Compound; Case; Method; Remark; Arrhenius activation energy for reaction from the adsorbed state (250 °C) [eV]; log k (base 10, k in s⁻¹) for the surface reaction from the adsorbed state at 250 °C; log10 of the reverse rate constant in s⁻¹ at 250 °C; log10 of the reactive sticking probability at 250 °C
amorphous SiO2 surface with an OH density of 4.1 nm⁻²; "reaction O-H* + CoCp2 → O-Co(C5H5)* + CpH (CoCp2 = bis(cyclopentadienyl)cobalt) at a full inhibitor layer of (dimethylamino)trimethylsilane (bound by SiMe3(NMe2) + H* → SiC3H9* + C2H7N; 2.8 per nm²), less one molecule per cell,, 1.45 nm² surface unit cell, gas-phase pressure of 10 Pa"; transition-state theory on HSE06-D3(BJ)//r2SCAN+rVV10; "not checked against measurements; one patch of a glass that a learned potential made; the slab has a lower form; with estimated vibrations"; 1.53; -3.9; 7.8; -13.7